DFT results

With r2SCAN+rVV10, we obtain for the reaction CH3* + H* → CH4(g) (recombinative desorption) at two bonded surface atoms (Ga-CH3 and N-H) on otherwise clean GaN(101̄0) under −3.0% in-plane strain (1.24 nm² surface cell) a Bader charge of the reacting Ga atom at the transition state of 1.67 e, a Bader charge of the reacting N atom at the transition state of -1.63 e, a Bader charge of the reacting H atom at the transition state of 0.35 e and a Bader charge of the reacting C atom at the transition state of -0.48 e.
Calculations on the reaction OH* + aniline → NHPh* + H2O (surface group's replacement) on hydroxylated (010) surface of β-Ga₂O₃ with terminal and bridging OH densities of 5.8 and 5.8 nm⁻², respectively (1.37 nm² surface cell) with r2SCAN+rVV10 yield a Bader charge of the reacting Ga atom at the transition state of 1.99 e, a Bader charge of the reacting O atom at the transition state of -1.26 e, a Bader charge of the reacting N atom at the transition state of -1.28 e and a Bader charge of the reacting H atom at the transition state of 0.59 e.
Calculations on the reaction NH2* + H* → NH3(g) (recombinative desorption) at two neighbouring top atoms (In-NH2 and Ga-H) on H-terminated GaN(0001) apart from the reaction site (3/4 ML H, 1.05 nm² supercell) with r2SCAN+rVV10 (remark: the surface rearranged as it relaxed) yield a Bader charge of the reacting Ga atom at the transition state of 1.08 e, a Bader charge of the reacting In atom at the transition state of 1.50 e, a Bader charge of the reacting H atom at the transition state of 0.03 e and a Bader charge of the reacting N atom at the transition state of -1.22 e.
With r2SCAN+rVV10, we obtain for the reaction H* + H* → H2(g) (recombinative desorption) at two bonded surface atoms (Ga-H and As-H) on otherwise clean GaAs(111)A-2×2 (1.66 nm² surface cell) a Bader charge of the reacting Ga atom at the transition state of 0.77 e and a Bader charge of the reacting As atom at the transition state of -0.48 e.